Calculated properties

Cu3Pt (Pm-3m) by GGA-PBEsol -> mean atomic volume 12.4 Å3/atom
wurtzite GaSb (P6_3mc), at 2 GPa by GGA-PBEsol -> mean atomic volume 27.5 Å3/atom
W3Zr2N5 (R-3m) by MACE-MPA-0 (machine-learned potential) -> mean atomic volume 11.2 Å3/atom
TiWO5 (I4mm), at 6 GPa by PET-MAD-S 1.6 (machine-learned potential) -> mean atomic volume 16.4 Å3/atom
MgMnTe4 (P21/c) by SevenNet-0 (machine-learned potential) -> mean atomic volume 28.5 Å3/atom
V3Mn3Ga2N2 (P-4m2) by MACE-MPA-0 (machine-learned potential) -> mean atomic volume 12.0 Å3/atom
CoPt3Si4 (Pm), +1% biaxial strain in the (001) plane by r²SCAN -> mean atomic volume 14.3 Å3/atom
La2TiRuO6 (P4/mmm), at 6 GPa by SevenNet-l3i5 (machine-learned potential) -> mean atomic volume 12.2 Å3/atom
ordered Sn0.2Si0.8C (I-4m2), -1.5% biaxial strain in the (001) plane by MACE-MPA-0 (machine-learned potential) -> mean atomic volume 11.4 Å3/atom
In5AlSb6 (Cm) by SevenNet-0 (machine-learned potential) -> mean atomic volume 35.4 Å3/atom
ordered Zr0.5Ti0.5O2 (P-4m2) by SevenNet-l3i5 (machine-learned potential) -> mean atomic volume 10.9 Å3/atom
CaZnO2 (R3m), R3m order with 38% unlike pairs by GGA-PBEsol -> mean atomic volume 11.4 Å3/atom